Computed values

## Ga5MoHf2 (I4/mmm), neutral interstitial nitrogen, 32-atom cell
r2SCAN+SOC results
electronic DOS in a window of about ±0.4 eV centered on the Fermi energy: 0.432 states/eV per atom

## Rh3TiZr2 (Immm), neutral antisite rhodium on the zirconium sublattice, 36-atom cell, from the pure elements
r2SCAN results
defect formation energy: 1.76 eV

## CaZn2AlSi, (100) film, about 12 Å thick ({100} on the underlying tetragonal axes)
PBEsol results
lattice parameter a: 4.105 angstrom
length of lattice vector b: 10.87 angstrom
average nearest-neighbor distance ⟨d_NN⟩: 2.588 angstrom
z_max − z_min of the atomic positions: 10.36 angstrom

## AlAgCo2 (P-6m2), (11-20)-oriented surface, 4.0 Å film
HSE06 results
remark: doubtful: the run may have ended in a false, metastable or unconverged electronic or spin state
electronic DOS in a window of about ±0.2 eV centered on the Fermi energy: 0.231 states/eV per atom
degree of spin polarisation around E_F: 56.79 %
largest on-site spin moment: 2.046 μB